With r2SCAN, we obtain for a Zn atom (neighbours O at 2.00, 2.12, 2.14 and 2.15 Å; H at 1.72 Å; nearest metal In at 3.07 Å; 1.72 Å from the defect) at an O vacancy holding two H (charge +2; as one H on metal and a hydroxyl; the missing O was bonded to 2 Ga and 1 Zn; nearest metals Ga at 2.0 Å, Zn at 2.1 Å, Ga at 2.5 Å, Ga at 3.1 Å and In at 3.4 Å) in amorphous InGaZnO4 (a-InGaZnO4) (remark: such values missed their lab check; a learned potential made the glass) a ⁶⁷Zn NMR quadrupolar coupling parameter C_Q of 17.4 MHz and a quadrupole asymmetry parameter η of 0.67.